Computed values

1. CoCl<sub>3</sub>, neutral Cl monovacancy (V<sub>Cl</sub>) in a sheet, 32-atom host supercell: PBEsol height between the outermost atoms 2.691 Å, mean outward shift of the defect site's first shell of neighbours 0.191 Å, largest shift of a host atom 0.234 Å
2. SnSSe, neutral Sn vacancy (next to 4 S and 2 Se) in a sheet, 24-atom cell: HSE06 height between the outermost atoms 3.964 Å, mean outward shift of the defect site's first shell of neighbours -0.329 Å, largest shift of a host atom 1.421 Å
3. ZrSnS<sub>4</sub>, neutral S-on-Sn antisite (S<sub>Sn</sub>) in a sheet, 36-atom host supercell: HSE06 height between the outermost atoms 3.221 Å, mean outward shift of the defect site's first shell of neighbours -0.030 Å, largest shift of a host atom 0.296 Å
4. AgP<sub>2</sub>VS<sub>6</sub>, neutral P-on-S antisite (P<sub>S</sub>) (site 3 of 3) in a sheet, 20-atom host supercell: PBEsol (remark: not the ground state) height between the outermost atoms 3.755 Å, mean outward shift of the defect site's first shell of neighbours -0.022 Å, largest shift of a host atom 0.128 Å
5. CuGeO<sub>3</sub>, neutral O monovacancy (V<sub>O</sub>) (site 2 of 3) in a sheet, 30-atom host supercell: r2SCAN (remark: not the ground state) height between the outermost atoms 6.241 Å, mean outward shift of the defect site's first shell of neighbours -0.143 Å, largest shift of a host atom 0.347 Å
6. Hf2TiSe2Te4, neutral Hf vacancy in a sheet, 27-atom cell: r2SCAN height between the outermost atoms 4.005 Å, mean outward shift of the defect site's first shell of neighbours 0.285 Å, largest shift of a host atom 1.192 Å
7. SnTiNb<sub>2</sub>S<sub>8</sub> [No. 5], nanosheet, 2-layer-thick film: r2SCAN+D3(BJ) height between the outermost atoms 8.679 Å, mean spacing of the layers 5.759 Å
8. Zr<sub>2</sub>PdH<sub>2</sub>, slab cut parallel to the (100) plane, ~8 Å thick, outermost H replaced by O: PBEsol height between the outermost atoms 6.850 Å, distance from a replaced site to the nearest atom of the rest of the film 2.029 Å
9. Si2Te3, neutral Si-on-Te antisite in a sheet, 30-atom cell: r2SCAN height between the outermost atoms 3.735 Å, mean outward shift of the defect site's first shell of neighbours -0.220 Å, largest shift of a host atom 0.230 Å
10. LaTe<sub>2</sub>S, neutral La monovacancy (V<sub>La</sub>) in a sheet, 32-atom host supercell: r2SCAN height between the outermost atoms 9.180 Å, mean outward shift of the defect site's first shell of neighbours 0.098 Å, largest shift of a host atom 0.199 Å
11. NbMo<sub>2</sub>Se<sub>4</sub>Te<sub>2</sub>, neutral Te monovacancy (V<sub>Te</sub>) in a sheet, 27-atom host supercell: r2SCAN height between the outermost atoms 3.980 Å, mean outward shift of the defect site's first shell of neighbours -0.102 Å, largest shift of a host atom 0.226 Å
12. NbO<sub>2</sub>I, Br at the I position (Br<sub>I</sub>) in a sheet, doped with 12.5% bromine: HSE06 height between the outermost atoms 7.331 Å, mean distance from the doped site to its 3 nearest neighbours 2.768 Å, change in area per atom -0.388 %
13. GeSbTe<sub>3</sub>, S at the Te position (S<sub>Te</sub>) (next to 1 Ge and 2 Sb) in a sheet, doped with 8.33% sulfur: r2SCAN height between the outermost atoms 7.369 Å, mean distance from the doped site to its 3 nearest neighbours 2.621 Å, change in area per atom -1.285 %
14. BaMoF6, (11-20) film, about 11 Å thick (on the ordered crystal's own axes), with H for the outermost F: PBEsol height between the outermost atoms 10.19 Å, distance from a replaced site to the nearest atom of the rest of the film 1.748 Å
15. Sb<sub>2</sub>SeTe<sub>2</sub>, neutral Te-on-Se antisite (Te<sub>Se</sub>) in a sheet, 20-atom host supercell: r2SCAN height between the outermost atoms 7.574 Å, mean outward shift of the defect site's first shell of neighbours 0.020 Å, largest shift of a host atom 0.166 Å
16. ZnBr2, neutral Zn-on-Br antisite in a sheet, 36-atom cell: r2SCAN height between the outermost atoms 3.090 Å, mean outward shift of the defect site's first shell of neighbours 0.169 Å, largest shift of a host atom 0.277 Å
17. HfSn<sub>4</sub>S<sub>9</sub>Se, neutral S monovacancy (V<sub>S</sub>) (site 2 of 9) in a sheet, 30-atom host supercell: HSE06 height between the outermost atoms 3.627 Å, mean outward shift of the defect site's first shell of neighbours 0.168 Å, largest shift of a host atom 0.546 Å
18. SbAsO3, neutral Sb vacancy in a sheet, 30-atom cell: HSE06 height between the outermost atoms 4.322 Å, mean outward shift of the defect site's first shell of neighbours 0.203 Å, largest shift of a host atom 1.667 Å
19. NbSn<sub>3</sub>S<sub>8</sub>, neutral Nb-on-Sn antisite (Nb<sub>Sn</sub>) (site 1 of 2) in a sheet, 36-atom host supercell: r2SCAN height between the outermost atoms 3.133 Å, mean outward shift of the defect site's first shell of neighbours -0.059 Å, largest shift of a host atom 0.413 Å
20. Cu<sub>2</sub>ZrS<sub>3</sub>, neutral S monovacancy (V<sub>S</sub>) (next to 2 Cu and 2 Zr) in a sheet, 36-atom host supercell: r2SCAN height between the outermost atoms 3.325 Å, mean outward shift of the defect site's first shell of neighbours -0.023 Å, largest shift of a host atom 0.428 Å
21. HfTiSSe<sub>3</sub>, neutral Ti monovacancy (V<sub>Ti</sub>) in a sheet, 36-atom host supercell: r2SCAN height between the outermost atoms 3.376 Å, mean outward shift of the defect site's first shell of neighbours 0.235 Å, largest shift of a host atom 0.736 Å
22. Zr<sub>2</sub>TiTe<sub>6</sub>, neutral Te monovacancy (V<sub>Te</sub>) (next to 2 Ti and 1 Zr) in a sheet, 27-atom host supercell: r2SCAN height between the outermost atoms 3.677 Å, mean outward shift of the defect site's first shell of neighbours 0.368 Å, largest shift of a host atom 0.400 Å
23. ZrReS<sub>4</sub>, neutral Re monovacancy (V<sub>Re</sub>) in a sheet, 36-atom host supercell: r2SCAN height between the outermost atoms 3.382 Å, mean outward shift of the defect site's first shell of neighbours 0.177 Å, largest shift of a host atom 0.332 Å
24. ZrS<sub>2</sub>, vanadium at the Zr position in a sheet, doped with 6.25% vanadium: r2SCAN height between the outermost atoms 2.900 Å, mean distance from the doped site to its 6 nearest neighbours 2.428 Å, change in area per atom -1.094 %
25. HfSSe, neutral S monovacancy (V<sub>S</sub>) in a sheet, 36-atom host supercell: r2SCAN height between the outermost atoms 3.240 Å, mean outward shift of the defect site's first shell of neighbours 0.398 Å, largest shift of a host atom 0.399 Å
26. γ-H4NBr [P4/nmm], sheet, 1 layer: HSE06+D3 height between the outermost atoms 2.993 Å, lattice constant a 5.957 Å
27. TaSn<sub>3</sub>S<sub>6</sub>Se<sub>2</sub>, neutral S monovacancy (V<sub>S</sub>) (site 3 of 6) in a sheet, 36-atom host supercell: r2SCAN height between the outermost atoms 3.509 Å, mean outward shift of the defect site's first shell of neighbours 0.704 Å, largest shift of a host atom 0.763 Å
28. V<sub>2</sub>CdBr<sub>6</sub>, neutral vanadium-on-Br antisite (next to 3 V) in a sheet, 27-atom host supercell: r2SCAN (remark: not the ground state; doubtful) height between the outermost atoms 3.344 Å, mean outward shift of the defect site's first shell of neighbours -0.363 Å, largest shift of a host atom 0.428 Å
29. Ga2TeSe, neutral Ga-on-Te antisite in a sheet, 32-atom cell: HSE06 height between the outermost atoms 5.172 Å, mean outward shift of the defect site's first shell of neighbours 0.086 Å, largest shift of a host atom 0.170 Å
30. MgF<sub>2</sub>, slab cut parallel to the (110) plane, ~10 Å thick, outermost F replaced by H: PBEsol height between the outermost atoms 9.086 Å, distance from a replaced site to the nearest atom of the rest of the film 1.885 Å
31. BiIn2SbTe6, neutral Te vacancy (site 1 of 6) in a sheet, 20-atom cell: r2SCAN height between the outermost atoms 7.462 Å, mean outward shift of the defect site's first shell of neighbours 0.103 Å, largest shift of a host atom 0.757 Å
32. VSnSe<sub>4</sub>, S at the Se position (S<sub>Se</sub>) (next to 2 Sn and 1 V) in a sheet, doped with 4.17% sulfur: r2SCAN (remark: doubtful: the cells may differ in a second way, such as a distortion that only some of them made, so their differences needn't come from the stated change) height between the outermost atoms 3.355 Å, change in area per atom 0.373 %